First-principles data

rev-vdW-DF2 run on the reaction NiCl* + H* → Ni* + HCl* on Ni/Si-terminated NiSi(010) (axes b < a < c) (remark: the surface itself rearranges) finished: Ni-Cl bond length in the transition state (breaking bond) = 3.88 Å, r(Cl···H) of the newly forming bond in the transition structure = 1.56 Å, ν_imag of the transition state (magnitude, slab frozen) = 274 cm⁻¹, net adsorbate charge at the transition state from Bader analysis = -0.63 e, ZPVE correction to the forward barrier height = -0.11 eV